DFT results

formula, symmetry, theory, remark, net moment [μB per atom]
ScHfN2, R-3m, DFT (PBEsol), -, 0.00
gadolinium zinc germanide (Gd₂Zn₆Ge₃), P6̄2m, DFT (r2SCAN), -, 0.00
La₂ThB₆C₃, R3̄m, DFT (r2SCAN), -, 0.00
LaIrGe, I41md, DFT (r2SCAN), -, 0.00
lithium platinum telluride (LiPt₂Te₃), P3̄m1, r2SCAN+rVV10, -, 0.00
BaSr2CoO5, I4/mcm, hybrid DFT (HSE06), -, 0.00
niobium palladium phosphide (Nb₅Pd₄P₄), I4/m, DFT (r2SCAN), -, 0.00
barium titanium oxide (Ba₃Ti₃O₈), Cmcm, DFT (r2SCAN), -, 0.14
Ba₅OS₄, I4, DFT (r2SCAN), -, 0.00
Nb2PdAl3, P63/mmc, DFT (r2SCAN), -, 0.00
NiAs-type CoSb, -, r2SCAN+rVV10, -, 0.00
Li2MgTl, Fm-3m, r2SCAN+rVV10, -, 0.00
Y₄AsTe₃, R3̄m, r2SCAN+rVV10, -, 0.00
NaCu(SO₄)F, C2/c, r2SCAN+U, -, 0.00
Pd₄Pt₅Al₄ intermetallic, I4/m, DFT (r2SCAN), -, 0.00
gallium titanium tantalum oxide (GaTiTaO₆), P4₂nm, DFT (r2SCAN), -, 0.00
strontium vanadium oxide (SrV₄O₁₀), P1̄, r2SCAN+rVV10, the magnetic order is undecided, 0.13
Co5Fe3(PO4)6, P-1, r2SCAN+U, -, 0.00
Cs₃BaCu₄(SO₄)₈, P1, r2SCAN+U, the magnetic order is undecided, 0.06
Zn2GaPN4, I-4, HSEsol, -, 0.00
Zr₄Co₂Cd₂In₃ intermetallic, P2/m, DFT (r2SCAN), -, 0.00
ScAl(BO₃)₂, R3̄, hybrid DFT (HSE06), -, 0.00
Ga₂GeTe₄, I4̄, r2SCAN+rVV10, -, 0.00
Y3Au2Ga3, Cmcm, DFT (r2SCAN), -, 0.00
Co₁₄Cu intermetallic, P4₂/mnm, DFT (r2SCAN), -, 1.73
lanthanum gold nitride (La₆Au₂N), P2₁/c, DFT (r2SCAN), the magnetic order is undecided, 0.07
LaCu2Ga2, P4/nmm, r2SCAN+rVV10, -, 0.00
Sc5Cu2Sb, I4/mcm, DFT (PBEsol), -, 0.00
VW₃ intermetallic, Fm3̄m, DFT (r2SCAN), -, 0.00
iron rhodium germanide (FeRh₄Ge₂), R3̄m, DFT (r2SCAN), -, 0.62
tantalum platinum telluride (TaPtTe₅), Cmcm, r2SCAN+D4, -, 0.00
Y2Ge, P-62m, DFT (PBEsol), the magnetic order is undecided, 0.00